Computed values

Within TASK, Ga4SnSb2Te (space group I-42m) is found to have a calculated excess of the least direct gap over the band gap in TASK of 0.00 eV. Within TASK, Rb2SnAs2 (space group Ibam, no. 72) is found to have a calculated excess of the least direct gap over the band gap in TASK of 0.11 eV. BeCdGe2P4 (space group I-4) was studied in TASK, where its calculated excess of the least direct gap over the band gap in TASK equals 0.31 eV. KZn2(BO3)Cl2 (space group R32, no. 155) was studied in TASK, where its calculated excess of the least direct gap over the band gap in TASK equals 0.42 eV. HfSnO4 (space group P2/c, no. 13) was studied in TASK, where its calculated excess of the least direct gap over the band gap in TASK equals 0.08 eV. Within TASK, chalcopyrite AgAlSe2 (space group I-42d) is found to have a calculated excess of the least direct gap over the band gap in TASK of 0.00 eV. AgZn2AlSe4 (space group I-42m, no. 121) was studied in TASK, where its calculated excess of the least direct gap over the band gap in TASK equals 0.00 eV. AcAgSe2 (space group P21/c, no. 14) was studied in TASK, where its calculated excess of the least direct gap over the band gap in TASK equals 0.00 eV. Al2GeO4 (space group Ama2) was studied in TASK, where its calculated excess of the least direct gap over the band gap in TASK equals 0.08 eV. Ag2In2TeS3 (space group C2, no. 5) was studied in TASK, where its calculated excess of the least direct gap over the band gap in TASK equals 0.00 eV. KWSbO6 (space group Ima2, no. 46) was studied in TASK, where its calculated excess of the least direct gap over the band gap in TASK equals 0.18 eV. CdZn3Te4 (space group P-43m, no. 215) was studied in TASK, where its calculated excess of the least direct gap over the band gap in TASK equals 0.00 eV. Within TASK, Mg2C3 (space group C2/m, no. 12) is found to have a calculated excess of the least direct gap over the band gap in TASK of 0.94 eV. Within TASK, 1T-PtS2 is found to have a calculated excess of the least direct gap over the band gap in TASK of 0.46 eV. Within TASK, KLiTiF6 (space group P21/c, no. 14) is found to have a calculated excess of the least direct gap over the band gap in TASK of 0.00 eV. Within TASK, Mg2AsN3 (space group Cmc21, no. 36) is found to have a calculated excess of the least direct gap over the band gap in TASK of 0.20 eV. Within TASK, ZrOS (space group P213, no. 198) is found to have a calculated excess of the least direct gap over the band gap in TASK of 0.64 eV. PN5S3F2 (space group R3m, no. 160) was studied in TASK, where its calculated excess of the least direct gap over the band gap in TASK equals 0.05 eV. Within TASK, Na2ZnSnO4 (space group P2/m, no. 10) is found to have a calculated excess of the least direct gap over the band gap in TASK of 0.03 eV. Within TASK, Mg3In2S6 (space group R3) is found to have a calculated excess of the least direct gap over the band gap in TASK of 0.00 eV. Within TASK, InGa2AlO6 (space group C2/c, no. 15) is found to have a calculated excess of the least direct gap over the band gap in TASK of 0.04 eV. Within TASK, chalcopyrite CuBSe2 (space group I-42d, no. 122) is found to have a calculated excess of the least direct gap over the band gap in TASK of 0.00 eV. KAlSb4 (space group Pnma, no. 62) was studied in TASK, where its calculated excess of the least direct gap over the band gap in TASK equals 0.00 eV. Within TASK, Al4Se3S (space group P63mc, no. 186) is found to have a calculated excess of the least direct gap over the band gap in TASK of 1.22 eV. Within TASK, BaBS3 (space group P1, no. 1) is found to have a calculated excess of the least direct gap over the band gap in TASK of 0.02 eV. ZnBeTe2 (space group P-4m2, no. 115) was studied in TASK, where its calculated excess of the least direct gap over the band gap in TASK equals 0.59 eV. wakefieldite (YVO4) was studied in TASK, where its calculated excess of the least direct gap over the band gap in TASK equals 0.00 eV. SrCu2O2 (space group I41/amd, no. 141) was studied in TASK, where its calculated excess of the least direct gap over the band gap in TASK equals 0.00 eV. GeSbS (space group P-1) was studied in TASK, where its calculated excess of the least direct gap over the band gap in TASK equals 1.01 eV. La3Ga5GeO14 (space group P3, no. 143) was studied in TASK, where its calculated excess of the least direct gap over the band gap in TASK equals 0.09 eV. Within TASK, SnSe2 (space group R-3m) is found to have a calculated excess of the least direct gap over the band gap in TASK of 0.25 eV. Within TASK, La2Ti2O7 (space group Cmc21, no. 36) is found to have a calculated excess of the least direct gap over the band gap in TASK of 0.14 eV.